Simulation summary

crystal	symmetry	method	result
Nb4GaSiC2	P-6m2	r2SCAN meta-GGA	V$_{zz}$(Ga) -13.3 ×10²¹ V/m²; asymmetry parameter of the electric field gradient at Ga 0.00; absolute value of the nuclear quadrupole coupling constant of gallium 55.1 MHz; highest ν$_{NQR}$(Ga) 27.5 MHz; V$_{zz}$(Si) -5.33 ×10²¹ V/m²; asymmetry parameter of the electric field gradient at Si 0.00
BeGa$_2$I$_4$	Cm, #8	r2SCAN+rVV10	V$_{zz}$(Be) -0.17 ×10²¹ V/m²; asymmetry parameter of the electric field gradient at Be 0.74; absolute value of the nuclear quadrupole coupling constant of beryllium 0.218 MHz; highest ν$_{NQR}$(Be) 0.118 MHz; V$_{zz}$(Ga) 2.38 ×10²¹ V/m²; asymmetry parameter of the electric field gradient at Ga 0.79
C$_{12}$H$_{28}$N$_{12}$O$_2$	P$\bar{1}$, #2	r2SCAN+rVV10	V$_{zz}$(O) -16.2 ×10²¹ V/m²; asymmetry parameter of the electric field gradient at O 0.98; absolute value of the nuclear quadrupole coupling constant of oxygen 10.0 MHz; highest ν$_{NQR}$(O) 2.65 MHz
Hf$_4$Ti$_2$Al$_3$C$_3$	C2/c, #15	r2SCAN meta-GGA	V$_{zz}$(Ti) 2.25 ×10²¹ V/m²; asymmetry parameter of the electric field gradient at Ti 0.13; absolute value of the nuclear quadrupole coupling constant of titanium 13.4 MHz; highest ν$_{NQR}$(Ti) 2.87 MHz